compound	symmetry	case	functional	remark	work function [eV]
BaTlAs	P3m1	(11-20) surface, 4.6 Å film	DFT-PBEsol	doubtful	3.16
SrMgZn2Ge2	P-3m1	(11-20) surface, 6.4 Å film	DFT-PBEsol	-	4.10
CN2O3Ti6 (100) surface	C2/m, #12	19.1 Å film	DFT-PBEsol	-	2.39
MgScCu2	P63/mmc	(10-10) surface, 7.6 Å film	DFT-PBEsol	-	3.84
In2La3Mg3Pd	-	film with its surfaces parallel to the (10-10) planes, about 13 Å thick (on the ordered crystal's own axes)	DFT (r2SCAN)	-	3.03
Cu2Ni3Sn2 (010) surface	Cm, #8	5.8 Å film	DFT (LDA)	-	4.35
Ge2La3Ni2 (100) surface	Immm, #71	6.4 Å film	DFT (r2SCAN)	-	2.94
Ta5WMo4	P4/mmm	(110) surface, 9.0 Å film	DFT-PBEsol	-	4.70
RuCrO4	Cmmm	(100) surface, 12.6 Å film	DFT (r2SCAN)	doubtful	6.18
Fe2Pt3Al	Cmmm	(010) surface, 5.8 Å film	DFT-PBEsol	-	4.99
CrRh2Te4 (001) surface	C2/m, #12	5.9 Å film	DFT-PBEsol	-	4.81
NiY3 (100) surface	Pnma, #62	10.2 Å film	DFT-PBEsol	-	2.81
NSc2	-	film with its surfaces parallel to the (001) planes, about 7 Å thick, with Ga for the outermost Sc	DFT (LDA)	-	3.43
InS3Sc	-	substitutional zirconium on the scandium site in a sheet, 1 in 4	DFT (LDA)	doubtful	5.09
Pt5Au	P4/mmm	(110) surface, 9.9 Å film	DFT-PBEsol	-	5.74
Cu3Ge2Sc3Si (10-10) surface	P-62m, #189	22.2 Å film	hybrid DFT (HSE06)	-	3.06